First-principles data

According to r2SCAN on HSE06 geometries, Zr_Al in wurtzite aluminum nitride (P63mc, hexagonal) (charge -1, spin 1, about C3v symmetry, nucleus: N with 3 Al at 1.85 Å and 1 Zr at 2.34 Å, 2.34 Å from the atom with the most spin) (remark: in a test radical the isotropic part was over 25% off the all-electron value) has an isotropic ¹⁴N hyperfine coupling a of -0.59 MHz and an axial ¹⁴N hyperfine coupling b (A∥ = a + 2b) of -0.44 MHz.